Computed values

* TiPtSi2 (space group Pmmm): PET-MAD-S 1.6 (machine-learned potential) (remark: doubtful: it relaxed to a cell whose proportions differ from the given one's by over 8%) bulk modulus 167 GPa
* Cu1 H1 (space group P6₃mc), under biaxial strain of -2.4% in the (0001) plane: DFT-PBEsol lattice constant a 2.761 Å, lattice constant c 4.632 Å, density 7.009 g/cm³, mean distance to the nearest neighbour 1.701 Å, shortest distance from Cu to its first shell of neighbours 1.701 Å, longest distance from Cu to its first shell of neighbours 1.722 Å; vs experimental value: unstrained Cu1 H1 (wurtzite (B4), P63mc): density 6.38 g/cm³; unstrained Cu1 H1 (wurtzite, P63mc): a = 2.89, c = 4.61 Å (X-ray and neutron diffraction)
* Co1 Fe3 Pd2 (space group C2/m): DFT-PBEsol net moment 1.7 μB/atom
* Ag1 Co4 Ni3 (space group P3m1): DFT-PBEsol energy of formation 0.1 eV/atom
* Al1 Cl6 In1 (space group C2), uniaxial [100] strain of +1.5%: HSE06+D3 onset of strong absorption (10 per μm) 5.611 eV, reflectance at 589 nm 7.885 %, refractive index at 589 nm 1.781, extinction coefficient at 589 nm 0.000, refractive index at 193 nm 2.009, extinction coefficient at 193 nm 0.378
* 21H-SiC (space group P3m1), +1.5% biaxial strain in the (0001) plane: hybrid DFT (HSE06) calculated smallest direct gap 3.684 eV; vs experimental value: unstrained SiC (cubic, F-43m): smallest direct gap 6.0 eV (300 K)
* CrPd9Au2 (space group I4/mmm), I4/mmm order with 67% unlike pairs: DFT-PBEsol volume 15 Å³/atom
* Ba5SrLa2In8 (space group I4/mmm), +2% biaxial strain in the (100) plane, other dimensions held: hybrid DFT (HSE06) calculated band gap 0.0 eV
* Cu4 Ir1 Nb1 (space group F4̄3m): PBEsol+DMFT largest lasting moment of a d shell in the paramagnet 0.049 μB, largest instantaneous moment of a d shell 1.757 μB, mass enhancement of the quasiparticles 1.030
* Cl2 Mg1, atomically thin sheet, +0.5% equibiaxial in-plane strain: hybrid DFT (HSE06) ionization energy 9.3 eV
* Br6 Ca1 In1 Pb1 Tl1 (space group R3): hybrid DFT (HSE06) (remark: doubtful) mean electron mass 0.74 m_e
* Au1 Ca2 Pt1 (space group Amm2), uniaxial [100] strain of +1.2%: CHGNet 0.3.0 (machine-learned potential) lowest optical phonon at the zone centre (negative if imaginary) 44.93 cm⁻¹